| compound | system | theory | remark | result |
|---|---|---|---|---|
| Si(100)-(2×1), with one H on each dimer atom, carrying the product of Ru(chd)(CO)3 → Ru(chd)(CO)2* + CO | H2 adsorbed, 1.18 nm² cell | transition-state theory on HSE06-D3(BJ)//r2SCAN+rVV10 | not checked against measurements | log10(k_des/s⁻¹) for molecular desorption at 150 °C 12.5; log10(k_des/s⁻¹) for molecular desorption at 250 °C 12.5; log10(k_des/s⁻¹) for molecular desorption at 350 °C 12.5; log10(k_des/s⁻¹) for molecular desorption at 450 °C 12.4 |
| α-cristobalite SiO2(101) surface with a single-silanol density of 4.9 nm⁻² | tricarbonyl(trimethylenemethane)ruthenium adsorbed on a full inhibitor layer of (dimethylamino)trimethylsilane (bound by SiMe3(NMe2) + H* → SiC3H9* + C2H7N; 2.5 per nm²), 1.63 nm² surface unit cell | transition-state theory on optB88-vdW//r2SCAN+rVV10 | not checked against measurements; with estimated vibrations | log10(k_des/s⁻¹) for molecular desorption at 150 °C 11.4; log10(k_des/s⁻¹) for molecular desorption at 250 °C 12.6 |
| TiN (100), bare | (1,3-cyclohexadiene)(p-cymene)ruthenium adsorbed on a full inhibitor layer of aniline (bound by aniline → C6H6N* + ½ H2; 4.5 per nm²), 1.78 nm² surface unit cell | transition-state theory on r2SCAN+rVV10 | not checked against measurements; with estimated vibrations | log10(k_des/s⁻¹) for molecular desorption at 150 °C 12.8 |
| bare W(110) | tetrakis(dimethylamido)hafnium adsorbed on a full inhibitor layer of 1-octanethiol (bound by OctSH → C8H17S* + ½ H2; 6.1 per nm²), less one molecule per cell,, 1.48 nm² cell | transition-state theory on optB88-vdW//r2SCAN+rVV10 | not checked against measurements; with estimated vibrations | log10(k_des/s⁻¹) for molecular desorption at 150 °C 10.9; log10(k_des/s⁻¹) for molecular desorption at 250 °C 12.5 |
| amorphous MoO3 with 4.1 OH per nm² (a model of molybdenum's native oxide) | tricarbonyl(trimethylenemethane)ruthenium adsorbed on a full inhibitor layer of butylphosphonic acid (bound by BuPO3H2 + OH* → PC4H10O3* + H2O; 3.4 per nm²), less one molecule per cell,, 1.46 nm² cell | transition-state theory on rev-vdW-DF2//r2SCAN+rVV10 | not checked against measurements; a structure isn't fully relaxed; one patch of a glass that a learned potential made; the reference layer relaxed to a lower form; with estimated vibrations | log10(k_des/s⁻¹) for molecular desorption at 150 °C 12.3 |
| Cu (111), bare | HfCl4 adsorbed on a full inhibitor layer of isopropanol (bound by iPrOH → C3H7O* + ½ H2; 3.4 per nm²), 1.48 nm² surface unit cell | transition-state theory on optB88-vdW//r2SCAN+rVV10 | not checked against measurements; the adsorbed precursor has a lower state, perhaps behind a barrier; with estimated vibrations | log10(k_des/s⁻¹) for molecular desorption at 150 °C 10.8; log10(k_des/s⁻¹) for molecular desorption at 250 °C 11.9; log10(k_des/s⁻¹) for molecular desorption at 350 °C 12.6 |
| Ru (0001), bare | (tert-butylimido)tris(dimethylamido)tantalum adsorbed on a full inhibitor layer of butanethiol (bound by BuSH → C4H9S* + ½ H2; 5.7 per nm²), less one molecule per cell,, 1.57 nm² surface unit cell | transition-state theory on r2SCAN+rVV10 | not checked against measurements; with estimated vibrations | log10(k_des/s⁻¹) for molecular desorption at 150 °C 11.8 |
| amorphous HfO2 with 6.7×10¹⁴ OH/cm² | tetrakis(dimethylamido)hafnium adsorbed on a full inhibitor layer of 1-octanethiol (bound by OctSH + OH* → C8H17S* + H2O; 4.2 per nm²), less one molecule per cell,, 1.19 nm² surface unit cell | transition-state theory on ωB97M-V//r2SCAN+rVV10 | not checked against measurements; one patch of a glass that a learned potential made; with estimated vibrations | log10(k_des/s⁻¹) for molecular desorption at 150 °C 10.8; log10(k_des/s⁻¹) for molecular desorption at 250 °C 12.4 |
| amorphous Al2O3 with 7.2 OH per nm² | diethylzinc adsorbed on a full inhibitor layer of aniline (bound by aniline + OH* → C6H6N* + H2O; 4.5 per nm²), 1.11 nm² cell | transition-state theory on ωB97M-V//r2SCAN+rVV10 | not checked against measurements; one patch of a glass that a learned potential made; the slab has a lower form; with estimated vibrations | log10(k_des/s⁻¹) for molecular desorption at 150 °C 11.9; log10(k_des/s⁻¹) for molecular desorption at 250 °C 12.9 |
| OH-covered wurtzite CoO(0001) (5.7 bridging OH/nm²) as a model for the native oxide on Co | dicarbonyl(cyclopentadienyl)(ethyl)ruthenium adsorbed, 1.40 nm² surface unit cell | transition-state theory on rev-vdW-DF2//r2SCAN+rVV10 | not checked against measurements; this method nearly closes the oxide's gap | log10(k_des/s⁻¹) for molecular desorption at 150 °C 12.6 |
| amorphous Ta2O5 at an OH density of 4.7 nm⁻², with the O-Ru(C5H5)(CO)2* product of RuCpEt(CO)2 + O-H* → O-Ru(C5H5)(CO)2* + C2H6 | H2 adsorbed, 1.27 nm² surface unit cell | transition-state theory on rev-vdW-DF2//r2SCAN+rVV10 | not checked against measurements; one patch of a glass that a learned potential made; the slab has a lower form | log10(k_des/s⁻¹) for molecular desorption at 450 °C 13.1 |
| amorphous WO3, OH coverage 4.1 nm⁻² (native WOx model) | MoCl5 adsorbed on a full inhibitor layer of trimethoxy(propyl)silane (bound by Si(nPr)(OMe)3 + H* → SiC5H13O2* + CH4O; 2.0 per nm²), 1.46 nm² surface unit cell | transition-state theory on r2SCAN+rVV10 | not checked against measurements; one patch of a glass that a learned potential made; with estimated vibrations | log10(k_des/s⁻¹) for molecular desorption at 250 °C 12.6 |
| β-Si3N4(0001) with 6.0 OH and 6.0 NH per nm², carrying the product of Ru(chd)(CO)3 → Ru(chd)(CO)2* + CO | H2 adsorbed, 1.50 nm² surface unit cell | transition-state theory on r2SCAN+rVV10 | not checked against measurements; the reference surface relaxed to a lower form; the slab has a lower form | log10(k_des/s⁻¹) for molecular desorption at 350 °C 13.0; log10(k_des/s⁻¹) for molecular desorption at 450 °C 13.0 |